Computed values

InVO4, (001) film, about 7 Å thick | HSE06 hybrid DFT | E_vac − E_VBM 7.41 eV
ferroelectric LiTaO3 (R3c), Fe substituting for Li, 1 in 8 | TM | total magnetic moment per cell 3 μB | highest spin moment of any atom 3.185 μB
BeAg2GeS4 (I-4, tetragonal) | DFT (PBEsol) | Voigt–Reuss–Hill shear modulus 24.01 GPa | polycrystalline Young's modulus (Hill) 65.15 GPa | c11 102.8 GPa | c12 68.38 GPa
V5P3 (P6_3/mcm, hexagonal), antimony-on-phosphorus substitution (Sb_P), 1 out of 12 | DFT (PBEsol) | substitution energy 3.47 eV